Relaxed structures from a DFT study of interstitial H near the interface of amorphous La2O3 on amorphous HfO2

They can include metastable forms and reference structures, such as a clean host or a free molecule. Learned potentials proposed many of the starting structures, and made any amorphous part.

A periodic cell (HHf80La72O268, net moment 1 μB), relaxed in HSE06:
421
Lattice="11 11 0 -11 11 0 0 0 24.8596" pbc="T T T"
La 1.962 9.138 0.106
La -9.04 9.261 0.058
La 1.218 4.697 0.277
O 4.437 6.166 0.297
O 4.454 17.165 0.33
Hf -1.367 18.145 0.301
Hf -1.35 7.113 0.357
O -2.706 13.201 0.375
O 8.27 13.187 0.376
La 1.134 15.76 0.444
O 0.524 18.524 0.809
O 0.579 7.337 0.883
La -3.406 10.546 0.91
La 7.599 10.532 0.889
O 0.731 10.81 0.883
O -10.288 10.915 0.872
La -6.599 12.95 1.102
La 4.433 12.919 1.097
La -3.39 15.365 1.447
O 0.304 3.071 1.492
La -3.46 4.356 1.513
O -2.125 8.54 1.458
O 0.309 13.957 1.532
O -2.192 19.505 1.451
O -5.078 8.585 1.58
O 5.898 8.585 1.562
O -1.43 16.584 1.611
O -1.575 5.671 1.772
O -8.147 8.641 2.023
O 2.887 8.539 2.063
O -4.98 11.594 2.276
O 6.049 11.565 2.279
O 3.762 3.771 2.384
O 4.133 14.701 2.476
La 4.035 5.969 2.824
La 4.054 16.941 2.839
La -10.216 11.768 2.985
La 0.809 11.752 2.983
O -4.616 16.718 3.039
O 1.529 16.662 3.002
O -4.6 5.743 3.1
O 3.283 11.8 3.143
La -6.431 9.757 3.202
La 4.574 9.758 3.211
O -7.733 11.809 3.2
La 0.81 18.888 3.207
La 0.797 7.942 3.32
La -3.258 7.694 3.409
O 9.516 11.17 3.439
La -3.295 18.694 3.425
O -1.461 11.204 3.484
O -2.85 14.478 3.531
O -2.864 3.48 3.57
La -0.39 15.177 3.626
La -0.378 4.268 3.666
O 1.592 5.865 3.752
La -3.423 12.238 4.015
La 7.584 12.246 4.016
O -9.904 9.942 4.428
O -1.215 18.774 4.415
O 0.989 2.573 4.525
O -1.243 7.845 4.498
O -4.37 9.385 4.508
O 6.6 9.362 4.512
O 1.113 9.971 4.483
O 1.057 13.562 4.522
La -7.532 13.76 4.541
La 3.528 13.719 4.552
O -7.075 8.146 4.948
O 4.28 4.951 5.012
O 3.87 8.233 5.023
O 4.198 15.962 5.066
La -4.424 15.531 5.23
La -4.439 4.537 5.259
O -5.216 13.284 5.27
O 5.817 13.265 5.312
La 9.891 10.028 5.621
La -1.112 10.062 5.683
O -3.66 6.641 5.83
O -0.863 15.35 5.84
O -3.669 17.65 5.801
O -0.914 4.37 5.85
La 2.683 10.435 6.226
La -8.345 10.468 6.164
O -2.584 11.838 6.188
O 8.465 11.833 6.181
La 2.613 6.388 6.322
La 5.687 8.246 6.526
La -5.253 8.287 6.48
La 2.728 17.443 6.514
O 0.703 18.515 6.535
O 0.683 7.579 6.602
La -1.378 17.502 6.605
La -1.391 6.532 6.658
O -8.171 12.923 6.742
O 2.878 12.887 6.752
La 0.494 2.645 6.896
La 0.573 13.629 6.89
O -5.931 10.464 7.094
O 5.112 10.465 7.143
O -10.408 10.817 7.111
O 0.593 10.853 7.158
La -4.451 12.236 7.407
La 6.605 12.22 7.424
O 1.705 4.518 7.642
O -1.821 19.785 7.627
O -7.959 8.707 7.736
O -1.854 8.783 7.685
O 1.743 15.512 7.666
O 3.076 8.745 7.85
O 4.308 5.833 7.879
O -4.548 14.523 7.979
O 6.449 14.506 7.98
O 4.392 16.787 7.991
La -7.075 14.496 8.252
La 3.926 14.452 8.301
La 0.667 8.889 8.54
La 0.624 19.847 8.474
O -1.406 5.758 8.927
O -1.415 16.927 8.912
O 5.9 8.124 9.084
O -5.068 8.151 9.103
O 0.337 2.388 9.319
La -6.679 9.936 9.323
O 0.496 13.379 9.309
La 4.387 10.019 9.392
O -3.579 11.276 9.511
La -3.377 4.767 9.583
La 8.056 8.892 9.643
O 7.401 11.172 9.567
O -6.572 12.325 9.552
O 4.518 12.388 9.598
La -3.288 15.751 9.583
La -2.962 9.029 9.683
La 0.645 4.975 9.864
La 4.016 6.699 9.932
O -8.931 10.302 9.949
La 0.602 15.906 9.889
O 1.761 18.04 9.93
O 1.725 7.093 9.985
O 2.118 10.335 10.032
La 4.041 17.566 10.064
La 9.636 11.933 10.221
La -1.289 12.013 10.201
O 2.85 3.966 10.316
O -0.74 9.627 10.385
O 2.888 15.047 10.379
O -0.777 20.57 10.372
O -2.455 3.004 10.619
La -8.91 12.431 10.607
O -1.896 14.319 10.55
La 2.112 12.444 10.72
O -5.161 15.034 11.146
O 5.812 15.151 11.18
La -4.917 12.729 11.323
La 6.213 12.843 11.305
O -7.068 8.553 11.534
O 3.903 8.588 11.566
La 1.356 19.724 11.666
La 1.337 8.816 11.763
O -3.128 16.804 11.792
O -3.01 5.721 11.885
O 0.01 1.429 12.128
O -2.661 12.152 12.134
O 7.474 9.313 12.208
O 0.066 12.374 12.199
O 4.414 5.908 12.273
O -0.189 7.086 12.338
O -3.35 9.495 12.31
O -7.233 12.643 12.338
O -0.207 18.056 12.329
O 0.878 4.598 12.373
O 8.394 12.014 12.411
O 3.787 12.679 12.372
O 0.94 15.63 12.403
O 4.433 16.925 12.402
La 3.148 3.935 12.667
La 3.171 14.938 12.76
Hf -4.683 16.097 12.835
La -1.541 3.239 12.868
Hf -4.64 5.148 12.902
La -1.444 14.238 12.873
La -2.303 7.628 13.088
O -9.103 10.578 13.106
La -2.325 18.541 13.073
O 1.97 10.682 13.223
Hf 4.235 7.689 13.324
Hf -6.743 7.756 13.351
O 7.138 14.24 13.373
O -3.834 14.29 13.372
O 2.254 18.423 13.514
O 2.244 7.386 13.556
Hf 7.728 10.657 13.603
Hf -3.014 10.941 13.618
O 5.903 11.718 13.584
O -4.967 11.782 13.578
O 6.211 7.127 13.677
O -4.737 7.2 13.67
Hf 0.721 6.11 13.797
Hf 0.754 17.13 13.796
Hf 0.242 0.44 13.887
O 9.673 9.957 14.014
Hf 3.781 11.389 13.983
Hf -7.424 11.454 14.013
O -1.152 9.872 14.13
Hf 0.343 11.562 14.105
O 1.754 1.855 14.4
O -6.707 9.53 14.404
O 4.39 9.46 14.388
O -1.451 12.522 14.546
O -5.852 15.369 14.475
O 5.22 15.366 14.508
O 1.336 13.224 14.624
O -0.409 4.528 14.713
O -0.42 15.543 14.712
O 2.275 4.828 14.826
O -0.787 1.892 14.9
O -3.1 5.804 14.857
O 2.38 16.001 14.88
O -3.097 16.837 14.859
O -0.703 7.228 14.979
Hf -4.727 13.404 14.967
Hf 6.244 13.379 14.985
O -0.679 18.234 14.972
O -6.73 12.94 15.129
O 4.164 12.997 15.07
O -3.345 8.957 15.442
O 7.634 8.967 15.385
O -6.512 7.107 15.475
O 4.424 7.102 15.477
Hf 1.028 3.259 15.614
O 7.622 11.815 15.55
Hf 6.506 7.084 15.75
O -3.522 11.743 15.686
Hf -4.395 7.111 15.77
O 0.347 21.323 15.775
O 2.757 10.875 15.915
Hf 1.115 14.664 15.941
O -8.193 10.887 16.018
Hf -1.232 19.899 16.029
O -2.953 3.339 16.129
Hf 3.998 4.763 16.122
Hf -1.276 8.896 16.056
O -2.965 14.3 16.083
Hf 4.106 15.871 16.13
Hf -1.577 5.397 16.197
O 0.005 11.014 16.177
Hf -1.604 16.428 16.161
Hf -7.005 9.115 16.42
Hf 3.978 9.122 16.394
O 5.214 11.089 16.455
H -0.054 0.409 16.577
O -5.837 10.989 16.616
Hf -1.733 12.438 16.665
O 2.739 3.298 16.767
Hf 9.227 12.623 16.817
O 5.419 14.026 16.864
O -5.623 14.064 16.919
O 2.888 14.416 16.873
O 0.396 16.652 16.878
O 0.243 5.872 16.992
O -2.354 7.179 17.035
Hf 6.885 10.287 17.031
Hf -4.136 10.224 17.091
O -2.253 18.196 17.051
O -0.272 3.062 17.199
O -5.085 5.564 17.223
O 2.283 8.398 17.206
O 5.795 8.489 17.184
Hf -7.232 12.49 17.2
Hf 3.772 12.523 17.179
O -0.322 13.897 17.165
O -5.107 16.574 17.18
O 2.278 19.339 17.221
O -5.214 8.425 17.252
O 8.912 10.491 17.312
O -2.136 10.441 17.435
Hf 1.46 10.346 17.545
O 3.31 5.973 17.612
Hf -9.504 10.26 17.591
O 3.35 17.018 17.637
O -0.136 8.933 17.73
O -0.167 19.935 17.793
Hf -3.912 14.662 17.87
Hf 7.028 14.723 17.906
O -2.271 15.896 18.049
O -2.287 4.881 18.085
O -9.169 12.326 18.055
O 1.849 12.369 18.053
O 3.535 10.369 18.238
O -3.093 12.819 18.215
O 7.741 12.815 18.229
Hf 1.413 6.612 18.313
O -7.516 10.255 18.337
Hf 1.431 17.569 18.302
Hf 4.811 6.242 18.941
O -0.968 1.148 18.988
O 1.437 4.558 19.042
Hf -6.181 6.276 18.981
O -4.727 10.3 19.037
O 6.274 10.325 18.965
O 1.43 15.513 19.016
Hf 0.618 2.682 19.118
O 4.634 12.714 19.149
Hf -2.094 6.53 19.198
O -2.518 8.509 19.232
O 8.463 8.554 19.189
O -0.869 12.041 19.155
O -6.386 12.669 19.174
Hf 0.578 13.632 19.175
Hf -2.112 17.556 19.163
Hf -1.126 10.002 19.336
Hf 9.834 10.074 19.285
O -4.147 6.527 19.65
O 0.954 10.277 19.563
O -10.13 10.395 19.588
O -4.16 17.532 19.583
O -0.142 17.931 19.644
O -0.142 6.994 19.713
O 4.467 4.554 19.837
O 4.463 15.569 19.847
Hf 4.499 10.818 19.938
O -3.967 14.413 19.872
O 7.035 14.473 19.902
Hf -6.516 10.775 19.976
O 2.758 6.641 20.105
O -6.208 7.949 20.116
O 4.779 7.95 20.051
Hf 6.672 8.619 20.122
O 2.734 17.643 20.079
Hf -4.3 8.619 20.187
O -1.02 3.298 20.322
O -1.048 14.293 20.324
Hf -2.548 12.854 20.359
Hf 8.439 12.905 20.365
O 1.745 2.63 20.834
Hf 2.443 4.689 20.846
O -2.506 10.747 20.8
O 8.533 10.824 20.782
Hf -5.731 13.839 20.797
Hf 5.256 13.862 20.819
Hf 2.436 15.689 20.838
O 1.723 13.626 20.852
O -7.869 9.654 21.158
O 3.191 9.667 21.162
O -0.675 20.113 21.216
O -1.928 5.863 21.296
O -0.637 9.145 21.274
O -1.937 16.866 21.278
O -5.268 9.938 21.444
O 5.773 9.975 21.391
O 0.662 5.23 21.541
Hf -9.799 9.953 21.471
Hf 1.257 9.958 21.479
O 0.651 16.214 21.512
O 6.715 12.706 21.647
O -6.868 12.053 21.684
O 4.139 12.074 21.651
O -4.283 12.681 21.652
Hf 3.624 7.647 21.832
O -3.395 7.953 21.832
O 7.566 7.953 21.767
Hf -0.176 7.04 21.948
Hf -7.388 7.668 21.86
Hf -0.19 18.027 21.923
O -7.253 14.506 22.036
O 3.719 14.51 22.057
Hf -0.885 4.055 22.271
Hf -0.872 15.041 22.287
O -4.869 15.243 22.317
O 6.096 15.254 22.324
O -1.91 2.217 22.416
O 1.56 8.131 22.423
O -1.903 13.2 22.422
O 1.525 19.131 22.422
Hf -3.648 5.944 22.505
Hf 8.56 9.587 22.508
Hf -3.633 16.95 22.491
O 3.006 5.85 22.609
Hf -2.394 9.579 22.553
O 3.01 16.862 22.581
O -5.61 6.711 22.713
O 5.389 6.694 22.679
O -9.896 11.432 22.708
O 1.099 11.453 22.687
Hf -8.511 13.015 22.814
Hf 2.464 13.046 22.85
Hf 4.992 10.721 23.109
Hf -5.987 10.724 23.15
O -1.327 19.087 23.336
O 0.653 3.129 23.361
O -2.612 4.402 23.413
O -1.248 8.114 23.405
O 0.642 14.128 23.393
O -2.596 15.404 23.42
Hf -3.722 13.574 23.495
Hf 7.257 13.583 23.503
Hf 4.523 4.771 23.619
O -0.406 5.744 23.681
O -6.889 8.833 23.664
O 4.113 8.833 23.652
Hf 4.487 15.776 23.65
O -0.382 16.769 23.661
O 6.702 9.437 23.819
O -4.297 9.449 23.856
O 9.087 10.737 23.954
O -1.934 10.764 23.987
O 3.374 11.608 24.114
O -7.619 11.587 24.153
O -4.927 11.999 24.224
O 6.065 11.975 24.2
O 3.088 3.39 24.376
O 3.059 14.44 24.44
O -3.579 17.63 24.437
O -3.563 6.64 24.451
La -0.542 1.468 24.576
Hf 5.686 7.754 24.638
La -0.506 12.434 24.592
Hf -5.304 7.754 24.65
O -5.131 14.634 24.786
O 5.864 14.625 24.767

A periodic cell (HHf80La72O268, charge -1), relaxed in HSE06:
421
Lattice="11 11 0 -11 11 0 0 0 24.8596" pbc="T T T"
La -9.037 9.154 0.125
La 1.973 9.217 0.084
La 1.188 4.719 0.288
O 4.434 6.163 0.319
Hf -1.335 7.146 0.333
La 1.203 15.679 0.308
O 4.431 17.163 0.301
O -2.727 13.168 0.372
O 8.295 13.206 0.367
Hf -1.329 18.114 0.373
O 0.574 7.433 0.845
La -3.422 10.545 0.878
La 7.599 10.536 0.918
O -10.265 10.846 0.87
O 0.721 10.875 0.875
O 0.578 18.377 0.913
La -6.604 12.931 1.098
La 4.412 12.943 1.106
O -2.161 8.534 1.442
O 0.33 3.035 1.486
La -3.386 4.372 1.451
O 0.32 14.025 1.505
La -3.422 15.349 1.501
O -2.162 19.518 1.455
O -5.096 8.59 1.568
O 5.907 8.584 1.582
O -1.468 5.638 1.686
O -1.515 16.623 1.738
O 2.877 8.631 2.042
O -8.102 8.552 2.07
O -4.965 11.586 2.265
O 6.04 11.598 2.28
O -7.111 14.745 2.421
O 3.818 14.773 2.389
La 4.042 16.979 2.833
La 4.064 5.951 2.877
O -4.601 5.729 3.041
La -10.208 11.777 2.972
La 0.812 11.779 2.981
O -7.724 11.814 3.104
O -4.6 16.713 3.068
La -6.426 9.776 3.222
La 4.581 9.767 3.22
O 3.295 11.832 3.165
La 0.824 7.95 3.293
La -3.28 7.716 3.416
O 9.529 11.2 3.436
La -3.284 18.688 3.423
La 0.843 18.938 3.382
O -2.84 3.491 3.522
O -1.441 11.184 3.463
La -0.341 4.264 3.641
O 1.596 5.835 3.598
O -2.826 14.465 3.561
La -0.369 15.246 3.683
O 1.605 16.828 3.709
La -3.398 12.233 3.998
La 7.602 12.258 4.011
O -1.235 7.852 4.45
O 1.029 2.581 4.502
O -4.406 9.369 4.502
O 6.62 9.382 4.511
O -9.878 10.018 4.478
O 1.145 9.985 4.46
O 1.029 13.577 4.527
La -7.486 13.72 4.542
La 3.508 13.769 4.542
O -1.245 18.857 4.461
O 3.934 8.13 4.952
O -7.138 8.226 5.007
O 4.303 15.971 5.013
O 4.283 4.905 5.075
La -4.39 4.545 5.199
O -5.2 13.231 5.25
O 5.819 13.3 5.279
La -4.39 15.489 5.32
La -1.088 10.062 5.663
La 9.898 10.074 5.69
O -0.904 4.372 5.822
O -3.662 6.656 5.801
O -3.65 17.644 5.812
O -0.917 15.364 5.87
La -8.338 10.403 6.249
La 2.691 10.481 6.205
O -2.564 11.828 6.165
O 8.481 11.891 6.182
La 2.661 6.412 6.37
La 2.653 17.373 6.361
O 0.698 7.573 6.538
La -5.31 8.241 6.53
La 5.729 8.246 6.51
O 0.722 18.625 6.481
La -1.378 6.541 6.613
La -1.364 17.561 6.599
O 2.879 12.921 6.728
O -8.147 12.909 6.752
La 0.527 2.644 6.863
La 0.561 13.627 6.899
O -5.926 10.441 7.122
O 5.097 10.458 7.109
O 0.619 10.847 7.137
O -10.4 10.807 7.186
La -4.434 12.226 7.396
La 6.593 12.215 7.417
O 1.727 4.511 7.636
O -1.816 8.791 7.643
O 1.709 15.525 7.638
O -1.875 19.811 7.626
O -7.909 8.644 7.845
O 3.057 8.733 7.763
O -4.463 14.57 7.826
O 4.314 5.828 7.928
O 4.339 16.794 7.923
O 6.439 14.452 8.089
La -7.063 14.504 8.24
La 3.928 14.47 8.307
La 0.676 8.856 8.506
La 0.653 19.786 8.54
O -1.382 5.883 8.888
O -1.338 17.079 8.914
O 5.927 8.119 9.073
O -5.058 8.154 9.079
O 0.378 2.387 9.244
La 4.382 9.932 9.347
O 0.55 13.319 9.288
La -6.626 9.944 9.379
O -3.519 11.259 9.447
O 7.422 11.192 9.506
O -6.52 12.365 9.508
La -3.223 15.832 9.528
La -3.313 4.802 9.598
La -2.919 9.015 9.64
O 4.453 12.325 9.596
La 8.078 8.896 9.674
La 0.58 4.918 9.855
La 0.565 15.899 9.904
La 4.005 6.56 10.029
O 1.729 7.054 9.98
O -8.898 10.263 9.977
O 2.142 10.279 10.009
La 3.954 17.625 9.98
O 1.697 18.07 10.02
La -1.3 12.05 10.189
La 9.66 11.972 10.178
O -0.729 9.675 10.335
O 2.834 3.902 10.358
O 2.89 15.057 10.366
O -0.751 20.621 10.351
La -8.91 12.43 10.505
O -1.692 14.493 10.502
O -2.004 3.297 10.576
La 2.148 12.391 10.706
O -5.053 15.139 10.889
O 5.862 15.096 11.167
La 6.125 12.797 11.3
La -5.02 12.85 11.324
O 3.923 8.484 11.548
O -7.071 8.583 11.55
La 1.325 8.828 11.73
O -3.257 16.968 11.707
O -3.154 5.935 11.777
La 1.298 19.846 11.77
O 8.335 12.138 12.126
O -2.712 12.278 12.074
O 0.105 1.324 12.17
O 0.076 12.33 12.181
O -0.258 7.162 12.346
O 7.641 9.479 12.338
O -3.348 9.599 12.294
O -7.344 12.463 12.292
O 4.43 16.913 12.342
O 0.82 4.665 12.367
O 4.288 5.761 12.387
O 3.837 12.671 12.386
O 0.926 15.658 12.4
O -0.236 18.115 12.381
La 3.15 14.948 12.738
Hf -4.738 16.052 12.738
La 2.977 3.754 12.813
La -1.414 3.217 12.857
Hf -4.637 5.149 12.852
La -1.331 14.288 12.856
H -5.803 14.215 13.037
La -2.376 7.726 13.093
La -2.375 18.602 13.145
O 2.024 10.708 13.187
Hf 4.185 7.626 13.332
Hf -6.764 7.721 13.318
O -9.041 10.588 13.351
O 7.189 14.298 13.356
O -3.617 14.456 13.38
O 2.242 18.458 13.536
O 6.171 7.112 13.648
O 2.17 7.476 13.551
Hf 8.013 10.932 13.609
Hf -2.992 11.07 13.576
O 6.006 11.747 13.579
O -5.02 11.826 13.557
O -4.772 7.216 13.683
Hf 0.678 6.173 13.762
Hf 0.739 17.175 13.815
Hf -7.195 11.379 14.009
Hf 3.856 11.352 13.989
Hf 0.357 0.556 14.106
O -1.171 9.913 14.095
O 9.818 9.877 14.146
Hf 0.39 11.565 14.091
O 4.365 9.398 14.388
O -6.612 9.457 14.422
O -1.465 1.508 14.522
O -1.429 12.528 14.497
O 5.2 15.345 14.483
O 1.281 2.291 14.565
O 1.331 13.254 14.593
O -0.453 4.582 14.711
O -0.39 15.568 14.732
O 2.359 4.991 14.847
Hf -4.798 13.599 14.832
O -5.499 15.674 14.757
O -3.137 5.84 14.854
O 2.394 16.009 14.867
O -2.999 16.959 14.949
O -0.721 7.266 15.016
O -6.886 13.103 14.982
Hf 6.284 13.432 14.96
O -0.608 18.26 15.046
O 4.208 12.934 15.105
O -3.369 8.994 15.437
O 4.338 7.045 15.471
O -6.552 7.065 15.477
O 7.655 8.824 15.516
O -3.55 11.832 15.611
Hf 6.438 6.986 15.703
O 7.463 11.69 15.663
Hf -4.463 7.147 15.758
Hf 1.064 3.698 15.944
O 2.705 10.847 15.894
O -8.286 10.927 15.935
Hf 1.143 14.68 15.944
Hf -1.303 9.002 16.042
O -2.978 3.237 16.052
Hf 4.055 4.896 16.14
Hf -1.603 5.539 16.13
O -2.91 14.35 16.08
Hf 4.116 15.892 16.117
Hf -1.265 19.888 16.095
O -0.023 0.039 16.191
O -0.032 11.011 16.153
Hf -1.554 16.431 16.216
Hf -7.067 9.12 16.413
Hf 3.92 9.073 16.396
O -5.908 11.066 16.439
O 5.114 10.938 16.494
Hf 9.249 12.411 16.635
Hf -1.764 12.497 16.608
O -5.585 14.003 16.843
O 2.837 3.419 16.866
O 0.401 5.655 16.884
O 5.458 13.999 16.883
O 2.922 14.415 16.859
O 0.463 16.625 16.9
Hf 6.827 10.153 17.021
Hf -4.189 10.319 16.994
O -2.32 7.247 17.053
O -0.319 2.852 17.169
O -5.084 5.58 17.201
O 2.201 8.367 17.211
O 5.708 8.365 17.186
O -5.256 8.496 17.196
Hf 3.78 12.495 17.172
Hf -7.241 12.555 17.158
O -0.316 13.908 17.153
O -2.053 18.186 17.188
O 2.218 19.386 17.177
O -5.096 16.566 17.281
O -2.193 10.483 17.4
Hf 1.432 10.351 17.541
O 8.813 10.431 17.451
Hf -9.556 10.371 17.569
O 3.344 17.041 17.644
O 3.343 6.031 17.667
O -0.185 8.982 17.726
Hf -3.917 14.65 17.836
O -0.137 19.991 17.771
Hf 7.123 14.645 17.852
O -2.259 4.916 17.998
O 1.841 12.38 18.027
O -9.14 12.371 18.097
O -2.28 15.878 18.086
O -3.109 12.816 18.189
O 7.955 12.832 18.229
Hf 1.426 6.586 18.317
O -7.505 10.303 18.262
O 3.465 10.32 18.265
Hf 1.44 17.598 18.312
O 1.415 4.52 19.026
Hf -6.169 6.239 18.977
Hf 4.85 6.258 18.993
O 6.231 10.247 18.973
O -4.766 10.332 18.959
O 1.426 15.507 19.032
O -6.393 12.701 19.138
O 4.628 12.661 19.148
O -0.861 1.034 19.223
Hf 0.567 2.631 19.174
Hf -2.128 6.537 19.175
O -2.527 8.519 19.232
O -0.891 12.065 19.162
Hf 0.569 13.63 19.165
Hf -2.093 17.523 19.211
O 8.477 8.506 19.28
Hf -1.16 10.03 19.317
Hf 9.861 10.004 19.355
O -4.157 6.53 19.614
O -0.157 6.962 19.638
O -10.048 10.287 19.594
O 0.917 10.311 19.561
O -4.144 17.526 19.691
O -0.122 17.955 19.681
O -3.987 14.415 19.85
O 4.448 15.546 19.846
O 4.439 4.57 19.866
Hf -6.534 10.807 19.932
Hf 4.469 10.765 19.94
O 7.021 14.414 19.859
O 2.701 6.652 20.107
O -6.215 7.934 20.092
O 4.785 7.941 20.116
Hf -4.325 8.647 20.132
O 2.729 17.631 20.098
Hf 6.695 8.62 20.204
O -1.072 3.318 20.312
Hf -2.566 12.872 20.344
O -1.061 14.314 20.319
Hf 8.448 12.852 20.362
Hf 2.429 4.685 20.84
O 8.468 10.739 20.82
O -2.537 10.76 20.78
O 1.717 13.603 20.846
Hf 5.263 13.831 20.789
Hf -5.743 13.851 20.795
Hf 2.434 15.667 20.836
O 1.712 2.633 20.856
O -0.668 9.129 21.241
O 3.144 9.641 21.151
O -7.825 9.656 21.181
O -1.943 5.876 21.279
O -1.914 16.866 21.334
O -0.645 20.12 21.279
O -5.257 9.978 21.39
O 5.734 9.963 21.42
O 0.637 5.225 21.511
Hf -9.757 9.948 21.497
Hf 1.22 9.949 21.467
O 0.656 16.205 21.538
O -6.882 12.07 21.649
O -4.292 12.697 21.643
O 4.123 12.046 21.66
O 6.713 12.689 21.653
O -3.453 7.957 21.789
Hf -0.194 7.033 21.927
Hf -7.385 7.643 21.851
Hf 3.6 7.649 21.858
O 7.582 7.951 21.862
O -7.27 14.51 22.044
O 3.734 14.491 22.034
Hf -0.168 18.018 21.963
Hf -0.893 4.047 22.266
Hf -0.891 15.038 22.279
O -4.882 15.241 22.317
O 6.117 15.246 22.309
O -1.901 2.2 22.42
O 1.525 8.132 22.43
O -1.912 13.198 22.412
O 1.555 19.12 22.444
Hf -3.647 5.956 22.498
Hf -2.442 9.576 22.521
Hf -3.642 16.942 22.516
O 2.985 5.847 22.61
Hf 8.604 9.566 22.564
O 3.002 16.837 22.596
O -5.62 6.689 22.698
O 5.377 6.684 22.709
O 1.103 11.429 22.701
O -9.912 11.459 22.688
Hf -8.519 13.026 22.824
Hf 2.488 13.006 22.823
Hf -6.015 10.714 23.111
Hf 5.012 10.72 23.136
O 0.641 3.143 23.372
O -2.605 4.405 23.408
O -1.315 8.083 23.354
O 0.646 14.116 23.378
O -2.603 15.391 23.43
O -1.25 19.093 23.412
Hf -3.743 13.573 23.496
Hf 7.268 13.576 23.496
Hf 4.51 4.773 23.634
Hf 4.513 15.766 23.62
O -0.395 5.761 23.66
O -6.893 8.823 23.659
O 4.111 8.828 23.654
O -0.379 16.739 23.694
O -4.313 9.44 23.823
O 6.694 9.448 23.857
O -1.925 10.736 23.96
O 9.077 10.751 23.997
O -7.63 11.592 24.117
O 3.383 11.586 24.142
O -4.946 11.98 24.194
O 6.071 11.996 24.215
O 3.07 3.406 24.397
O -3.58 6.63 24.446
O 3.082 14.39 24.385
O -3.58 17.625 24.46
La -0.514 1.447 24.58
Hf -5.317 7.748 24.65
La -0.534 12.44 24.58
Hf 5.687 7.746 24.658
O -5.137 14.627 24.776
O 5.87 14.636 24.778
